DFT results

| formula | symmetry | system | theory | result | observed |
|---|---|---|---|---|---|
| Tl2MnCl5Br | I4mm, no. 107 | - | HSE06 | volume 28.1 Å3/atom | - |
| ScSb2Se3SBr | Cm, no. 8 | - | r2SCAN | direction-averaged hole mass mh (harmonic mean) 0.572 m₀; frequency of the highest optical mode at Γ in the computed cell 287.2 cm⁻¹; ΔE_mix vs. C2/m ScSb2S4Br and C2/m ScSb2Se4Br -7.587 meV atom⁻¹ | - |
| InSiS3 | P-31m, no. 162 | (0001) biaxial strain, ε = -0.5% | DD-r2SCANH | calculated Eg (direct) 3.427 eV | - |
| lanthanum vanadate | I41/a, no. 88 | input structure in space group C2/c | PET-OMAD-S (machine-learned potential) | Hill shear modulus 29.56 GPa; Young's modulus (Voigt–Reuss–Hill average) 82.06 GPa; energy relative to the I41/amd phase 46.42 meV atom⁻¹; ν_VRH 0.388; polycrystalline P-wave velocity 5.580 km/s; vt (polycrystal) 2.388 km/s | - |
| YCoIn2 | Cmcm, no. 63 | - | HSE06 | volume 20.4 Å3/atom | - |
| gadolinium aluminate | R-3c, no. 167 | - | r2SCANh | largest local spin magnetic moment μ_spin 6.783 Bohr magnetons | GdAlO3 (Pnma): ordered moment 6.1 μB (for Gd, below 0.83 of the Néel temperature, neutron diffraction) |
| HfWGa | Imma, no. 74 | - | r2SCAN | ρ(300 K) 30.0 uOhm cm | - |
| TaRu7 | P-6m2, no. 187 | - | HSE06 | calculated Eg 0.00 eV | - |